Calculated properties

Bi2VSbO8 [I-4] was studied in MACE-MPA-0+D3(BJ) (machine-learned potential) (remark: doubtful: the cell and its end members may not have kept one structure), where its alloy formation enthalpy from the I41/a parent compounds BiVO4 and BiSbO4 equals 7.760 meV per atom.